## cubic BaLu2O4 (Fd-3m)
GGA-PBEsol results
electron effective mass m*: 0.38 m₀

## trigonal ordered W0.5Mo0.5Se0.25Te1.75 (P3m1), ε_[1-100] = +2%, uniaxial
LDA results
remark: doubtful: the gap is so narrow that the bands may be inverted
electron effective mass m*: 0.75 m₀

## SnPtS2Se2 (Pm)
GLLB-SC results
remark: doubtful
electron effective mass m*: 0.53 m₀

## triclinic C14H8Hg2I4S6 (P-1), +2.25% (001) biaxial strain, out-of-plane dimension fixed
r2SCAN+D3(BJ) results
remark: doubtful
electron effective mass m*: 2.53 m₀